Computed values

r²SCAN run on Zn7S4Se3 (#160) finished: minimum optical phonon frequency ω_min at the Γ point (imaginary modes negative) = 32.41 cm⁻¹, directionally averaged lattice thermal conductivity κL at 300 K = 13.82 W m⁻¹ K⁻¹, κL perpendicular to c at 300 K = 15.06 W m⁻¹ K⁻¹, c-axis phonon thermal conductivity κph at T = 300 K = 11.35 W m⁻¹ K⁻¹, orientation-averaged phonon thermal conductivity at 300 K for isotopically pure material = 14.39 W m⁻¹ K⁻¹
GGA-PBEsol run on Sr2FeO2F2 (#139), -3.6% uniaxial strain along [110], other dimensions held (remark: doubtful) finished: minimum optical phonon frequency ω_min at the Γ point (imaginary modes negative) = 123.9 cm⁻¹